DFT results

Crystal	Space group	Case	Method	Remark	Result
three-reactant thermal ALD of ruthenium on the Ru(0001) facet, with a RuCl4 dose, then an O2 dose, then a H2 dose	-	doses: 10 Pa for 2 s then 100 Pa for 10 s then 100 Pa for 10 s, with 5 s purges	a mean-field microkinetic model on RPBE//rev-vdW-DF2 (worse than guessing on published processes)	this model missed its lab check; etching; that may be false, as this functional puts deposition too far uphill; etching may be this functional's error	net Ru growth per cycle at 400 °C -0.17 atoms/nm²
gaseous MnF4⁺	-	triplet, cation of: manganese tetrafluoride	ωB97X-D3(BJ)	-	ZPVE 0.288 eV; lowest harmonic wavenumber ν̃_min 205 cm⁻¹; highest harmonic vibrational frequency 910 cm⁻¹
cubic boron nitride	#216	substitutional Cr on the B site (Cr<sub>B</sub>), lowest formation energy configuration for each q	HSE06	not checked against measurements	charge-state transition level (0/−) referenced to the VBM 4.32 eV; dε(0/-1)/dP, referenced to the VBM 9 meV/GPa; pressure coefficient of the (0/-1) transition level relative to the conduction band, as depth below the CBM -5 meV/GPa
GaCl<sub>3</sub> on an a-InGaZnO<sub>4</sub> surface with an OH density of 6.9 nm⁻²	-	coverage 0.86 per nm², reacted: split into GaCl2 (on O) and Cl (on Zn), 1 Ga-Cl bond opened	ωB97M-V//r²SCAN+rVV10	not checked against measurements; one small patch, and a learned potential made the glass; counts from the monomer, though the vapour can be largely dimers; the surface is metastable, as it has a lower form; other products may be lower	reactive adsorption energy E<sub>ads</sub> vs. gas-phase adsorbate (more negative = stronger binding) -2.62 eV
atomic F adsorbed on amorphous SiO2 with 4.1 F per nm²	-	coverage of 0.69 × 10¹⁴ cm⁻²	RPBE-D3//r²SCAN+rVV10	not checked against measurements; one small patch, and a learned potential made the glass; the surface is metastable, as it has a lower form; a bond of the surface opens	adsorption energy (negative if bound) -1.77 eV; adsorption energy referenced to half a gas-phase F<sub>2</sub> molecule -0.79 eV
ferroelectric orthorhombic hafnium dioxide	-	substitutional Si on the Hf site (Si<sub>Hf</sub>), charge +1, spin 1/2, about C1 symmetry, nucleus: O with 1 Si at 1.78 Å and 2 Hf at 2.48 to 2.72 Å, with the most spin	HSE06	the electron may be partly the host's own	atomic p spin population ρ<sub>p</sub> (PAW sphere) 0.604 electrons
cyclo[CH(SiI<sub>2</sub>)CHCHCHCH]* ⟶ (Cp)* + SiI<sub>2</sub>* on TaSi<sub>2</sub>(10-12) with Si termination	-	-	harmonic transition-state theory on r²SCAN+rVV10//rev-vdW-DF2	the same calculation in rev-vdW-DF2 missed its lab check on barriers	log10 of the forward rate constant in s⁻¹ at 200 °C 2.3; log10 of the forward rate constant in s⁻¹ at 300 °C 4.3; log10 of the forward rate constant in s⁻¹ at 400 °C 5.7; log10 of the reverse rate constant in s⁻¹ at 300 °C, per site at unit coverages 6.4
gas-phase dissociation ZrCl3(dmp)⁻ → ZrCl2(dmp)⁻ + Cl	-	dmp: 3-dimethylaminopropyl	ωB97M-V//ωB97X-D3(BJ)	not checked against measurements	dissociation energy at 0 K 5.37 eV